CdMn3Br8 in R-3m, no. 166 / r2SCAN+U+rVV10 / Θ_CW 3.4 K
CaLaTiO4 in Aem2, no. 39 / r2SCAN+U / DOS effective mass m_d* of the conduction band 2.6 m0 / effective density of states for electrons at room temperature 1e+20 cm⁻³ / spacing of the two lowest conduction bands in the spin channel of the CBM 0.09 eV / valence-band hole effective mass 4.6 m0 / m*_DOS,h 7.5 m0 / valence-band effective DOS at room temperature 5.1e+20 cm⁻³
MgSO3 in Pnma / r²SCAN / E(VB) − E(VB−1) 0.00 eV
CaAuSi in P63/mmc, no. 194 / r²SCAN / interband contribution to ε_2 at 0.5 eV 5.7 / interband contribution to ε_2 at 0.75 eV 5.4 / interband contribution to ε_2 at 1 eV 13 / interband contribution to ε_2 at 1.25 eV 27 / interband contribution to ε_2 at 1.5 eV 24 / interband contribution to ε_2 at 2 eV 8.9
La3Au4Si4 in Immm / r²SCAN / ρλ figure of merit along the worst transport axis 70.3 ×10⁻¹⁶ Ω m²
C11H11NO3S2 in P-1, no. 2 / r2SCAN+rVV10 / 2p orbital population per C atom (occupied states) 2.8 / barycentre of the filled part of the C 2p band referenced to the valence band edge E_v -4.96 eV / 1s orbital population per H atom (occupied states) 0.7 / barycentre of the filled part of the H 1s band referenced to the valence band edge E_v -5.66 eV / 2p orbital population per O atom (occupied states) 4.4 / barycentre of the filled part of the O 2p band referenced to the valence band edge E_v -3.60 eV
HoNiAl in P-62m / r²SCAN / bare intraband plasma frequency ħω_p 4.06 eV / minimum Drude plasma frequency over polarization directions 3.30 eV / lowest plasmon excitation energy 15.34 eV / solar absorptance of an opaque sample 41 % / luminous transmittance of a 10 nm thick film 21 % / width of the hyperbolic region 0.00 eV
Y4Au5In in P4/mmm, no. 123 / r²SCAN / CIE L* 79 / color coordinate a* -2 / b* coordinate in CIELAB colour space 12 / chroma C* 12